DFT results

| Crystal | Symmetry | Functional | Result |
|---|---|---|---|
| Ta5W4 | P-3m1 | AM05 | volume 16.7 Å³/atom |
| Ru2IrSi3 | P4/mmm | TM | density of states within about 0.2 eV of the Fermi level 0.495 states/eV per atom |